Simulation summary

At the r2SCAN+rVV10 level, the (120) surface of orthorhombic Ba(OH)₂·H₂O (space group Pmc2₁) (terminated by H over half a plane of O₂H₂, half a plane of O₂H₂, O, Ba, H and H, from the bulk band edges) shows an E_vac − E_VBM of 5.7 eV. At the r2SCAN level, the (0001) surface of rhombohedral La1 Ni9 Y2 (space group R3̄m) (terminated by 3 Ni over Y and, on the other side, terminated by LaNi₂ over 3 Ni) shows a surface energy γ̄ (mean of top and bottom surfaces) of 1.66 J m⁻² and a directionally averaged mean tensile surface stress f of 1.8 N/m. At the r2SCAN level, the (100) surface of matlockite-type barium fluoride chloride (terminated by BaClF over BaClF) shows a displacement of surface barium atoms away from the middle of the slab of -0.20 Å, a displacement of surface chlorine atoms away from the middle of the slab of -0.02 Å and a displacement of surface fluorine atoms away from the middle of the slab of 0.01 Å. According to r2SCAN with HSE06 band edges, Cu on Mg's site in Sr2MgH6 (space group P-3m1) (remark: further charges may be stable) has a FWHM at 300 K of the luminescence from hole capture by a centre of charge -1 of 0.69 eV. According to r2SCAN with HSE06 band edges, a native O interstitial (Oᵢ) in valentinite (diantimony trioxide) (remark: further charges may be stable) has an ε(-2/0) − Ev of 1.51 eV and an Ec − ε(-2/0) of 1.68 eV. According to r2SCAN, the (120) surface of orthorhombic Al1 N1 O1 Zn1 (space group Pca2₁) (terminated by Zn0.5O0.5 (out of Al1 N1 O1 Zn1) over Zn0.5AlO0.5N (out of Al1 N1 O1 Zn1) and Al1 N1 O1 Zn1) has a surface energy of 1.9 J m⁻². At the HSE06 level, a Pr substitutional on Sr (Pr_Sr) in hexagonal Ba3 N2 Sb2 Sr3 (space group P6₃/mmc) (remark: 4f levels left out) shows an ε(0/+1) − Ev of 1.30 eV and an Ec − ε(0/+1) of 0.05 eV. According to r2SCAN, the (100) surface of orthorhombic P3 Pd3 Sr2 (space group Immm) (terminated by P3 Pd3 Sr2 over P3 Pd3 Sr2) has a displacement of surface strontium atoms away from the middle of the slab of -0.01 Å.